Calculated properties

Cs2Na2TeS (P4mm, #99), 1 + 1 superlattice by DFT (PBE) -> transverse sound velocity v_t of the polycrystalline aggregate 1.568 km s⁻¹, Debye temperature from elastic constants 157.2 K
Ga2Al2AsP2Sb (Pm, #6) by PET-MAD-S 1.6 (machine-learned potential) -> transverse sound velocity v_t of the polycrystalline aggregate 3.083 km s⁻¹, Debye temperature from elastic constants 358.2 K
Al3PSbAs (Pmm2, #25), 1 + 1 superlattice by DFT (PBEsol) -> transverse sound velocity v_t of the polycrystalline aggregate 3.221 km s⁻¹, Debye temperature from elastic constants 370.6 K
FeSeS (P2/m), 1 + 1 superlattice by DFT (PBEsol) -> transverse sound velocity v_t of the polycrystalline aggregate 4.218 km s⁻¹, Debye temperature from elastic constants 567.7 K
ordered AlP0.75As0.25 (Amm2, #38) by PET-OMat-S (machine-learned potential) -> transverse sound velocity v_t of the polycrystalline aggregate 4.097 km s⁻¹, Debye temperature from elastic constants 487.6 K
Ba2Ag2BiAs (P-6m2), 1 + 1 superlattice by DFT (PBEsol) -> transverse sound velocity v_t of the polycrystalline aggregate 1.914 km s⁻¹, Debye temperature from elastic constants 205.0 K
Ga3AlSb2As2 (Amm2, #38), 1 + 1 superlattice by PET-MAD-S 1.6 (machine-learned potential) -> transverse sound velocity v_t of the polycrystalline aggregate 2.612 km s⁻¹, Debye temperature from elastic constants 291.9 K
Ga6P5As (Cm, #8) by GFN1-xTB (tight binding) -> transverse sound velocity v_t of the polycrystalline aggregate 2.952 km s⁻¹, Debye temperature from elastic constants 345.7 K